{"formula": "rhombohedral HfTiCo₂Sb₂", "sg": "No. 160", "xc": "MACE-MPA-0 (machine-learned potential)", "shear modulus (Hill average) [GPa]": 67.85, "Young's modulus (Hill average) [GPa]": 177.2, "elastic constant C11 [GPa]": 238.3, "elastic constant C12 [GPa]": 103.3, "elastic constant C13 [GPa]": 114.0, "elastic constant C33 [GPa]": 232.1}
{"formula": "monoclinic potassium chromite", "sg": "No. 12", "case": "V_K⁰, 32-atom cell", "xc": "r2SCAN", "remark": "doubtful", "net spin moment of the cell [μB]": 0.040, "largest spin moment on one atom [μB]": 2.353}
{"formula": "rock-salt cesium chloride", "case": "(0 0 1)-oriented surface, 14.2 Å film", "xc": "PBE", "computed smallest direct gap [eV]": 4.634, "measured": "bulk CsCl (Pm-3m): band gap 8.3 eV"}
{"formula": "HfSnO₄", "case": "film, in (010) orientation,, about 10 Å thick ({110} on the underlying tetragonal axes), with Se for the outermost O", "xc": "PBE", "work function [eV]": 4.3}
{"formula": "Fe2AsCl", "sg": "P4mm", "case": "sheet, 2 layers", "xc": "LDA", "net magnetic moment [μB per atom]": 1.2}
{"formula": "Si2CGe", "sg": "Cm", "case": "neutral C vacancy (site 2 of 3), 36-atom cell", "xc": "PBEsol", "density of states within about 0.4 eV of the Fermi level [states/eV per atom]": 0.175}
{"formula": "Mg4ZnO5", "sg": "R-3m", "case": "Sb substituting for Mg (site 2 of 2), 1 in 16", "xc": "PBE", "remark": "doubtful: it includes the strain energy of another functional's geometry", "substitution energy [eV]": 7.9}
{"formula": "orthorhombic GeSiO₄", "sg": "No. 65", "case": "In_Si, 1 in 4", "xc": "PBE+D3", "computed widest gap near the Fermi level [eV]": 2.099, "computed gap between filled and empty levels [eV]": 0.000}
{"formula": "FeNi5Ga2N2", "sg": "I4/mmm", "xc": "LDA", "density of states within about 0.4 eV of the Fermi level [states/eV per atom]": 0.559, "spin polarisation near the Fermi level [%]": -6.28, "largest spin moment on one atom [μB]": 1.830}
{"formula": "MgFe2O4", "sg": "Fd-3m", "xc": "r2SCAN", "remark": "not the ground state", "net magnetic moment [μB per atom]": 1.4, "measured": "saturation moment per atom 0.157 μB (spinel, extrapolated to 0 K)"}
{"formula": "tetragonal LiAgIn₂Te₄", "sg": "No. 82", "case": "Cd_Li, 1 in 4", "xc": "PBEsol", "lattice constant a [Å]": 6.458, "lattice constant c [Å]": 12.78, "mean distance from the doped site to its 4 nearest neighbours [Å]": 2.828, "change in volume per atom [%]": 1.831}
{"formula": "orthorhombic zirconium germanate", "sg": "No. 65", "xc": "PBE", "formation energy [eV per atom]": -2.4}
{"formula": "trigonal AuCoAs₂", "sg": "No. 164", "case": "V_As⁰, 36-atom cell, from the pure elements", "xc": "PBE", "formation energy [eV]": 1.0}
{"formula": "B1 lithium hydride", "case": "Na_Li, 1 in 27", "xc": "PBE", "substitution energy [eV]": 0.9}
{"formula": "rhombohedral CaZrBi₂", "sg": "No. 166", "xc": "PBE", "volume [Å³ per atom]": 30}
{"formula": "BaPbSr2Hf4O12", "sg": "I4/mmm", "xc": "PBE", "remark": "doubtful: the cell and its end members may not have kept one structure", "energy of mixing from BaSrHf2O6 and PbSrHf2O6 in the P4/mmm structure [meV/atom]": -0.474}
{"formula": "orthorhombic Au₃Ag₃Sn₂", "sg": "No. 38", "case": "V_Au⁰ (site 1 of 2), 32-atom cell", "xc": "r²SCAN+rVV10+SOC", "density of states within about 0.4 eV of the Fermi level [states/eV per atom]": 0.289}
{"formula": "tetragonal YAlF₆", "sg": "No. 123", "xc": "PBE", "volume [Å³ per atom]": 17}
{"formula": "rhombohedral ZrTiN₂", "sg": "No. 166", "case": "V_Zr⁰, 28-atom cell", "xc": "PBE+U", "density of states within about 0.4 eV of the Fermi level [states/eV per atom]": 0.283}
{"formula": "orthorhombic LuLaTe₆", "sg": "No. 38", "xc": "PET-MAD-S 1.6 (machine-learned potential)", "remark": "doubtful: it includes the strain energy of another functional's geometry", "formation energy [eV per atom]": -1.1}
{"formula": "monoclinic ScGaAl₂N₄", "sg": "No. 6", "xc": "r²SCAN+D3(BJ)", "remark": "doubtful: it includes the strain energy of another functional's geometry", "formation energy [eV per atom]": -1.4}
{"formula": "β-silicon nitride", "sg": "No. 176", "case": "(0001)-oriented surface, 4.4 Å film", "xc": "vdW-DF-cx", "electron affinity [eV]": 4.6, "measured": "Si3N4 (amorphous): electron affinity 2 eV"}
{"formula": "Rb2KCrF6", "sg": "Fm-3m", "xc": "PW91", "remark": "doubtful: it includes the strain energy of another functional's geometry", "formation energy [eV per atom]": -3.0}
{"formula": "orthorhombic vanadium pentoxide", "sg": "No. 59", "case": "(0 1 0)-oriented surface, 5.8 Å film", "xc": "LDA", "electron affinity [eV]": 5.5, "measured": "V2O5 (Pmmn): electron affinity 6.46 eV"}
{"formula": "trigonal NbWS₃Se", "sg": "No. 156", "case": "V_W⁰, 24-atom cell", "xc": "r2SCAN", "density of states within about 0.4 eV of the Fermi level [states/eV per atom]": 0.607}
{"formula": "corundum-type gallium oxide", "case": "Ge_Ga, 12.5% Ge", "xc": "PBE", "computed widest gap near the Fermi level [eV]": 1.712, "computed gap between filled and empty levels [eV]": 0.000, "measured": "undoped Ga2O3 (α, corundum, R-3c): band gap 5.1 eV"}
{"formula": "BaZnOSe", "sg": "Pm", "xc": "LDA", "remark": "doubtful: it includes the strain energy of another functional's geometry", "formation energy [eV per atom]": -1.8}
{"formula": "rhombohedral GaAlN₂", "sg": "No. 166", "case": "C_N, 12.5% C", "xc": "PBE+D3", "computed widest gap near the Fermi level [eV]": 1.430, "computed gap between filled and empty levels [eV]": 0.000}
{"formula": "monoclinic Cr₂ReMoO₁₂", "sg": "No. 6", "xc": "rev-vdW-DF2", "volume [Å³ per atom]": 12}
{"formula": "TiVS₂", "case": "film, in (010) orientation,, about 12 Å thick (on the ordered crystal's own axes)", "xc": "rVV10", "work function [eV]": 3.4}
{"formula": "monoclinic Mg₄PdZn", "sg": "No. 12", "xc": "PET-OMat-S (machine-learned potential)", "lowest optical phonon at the zone centre (negative if imaginary) [cm⁻¹]": 49.78}
{"formula": "delta-hafnium nitride", "case": "(0 0 1)-oriented surface, 4.5 Å film", "xc": "PBEsol", "work function [eV]": 2.9, "measured": "HfN (Fm-3m): work function 3.7 eV"}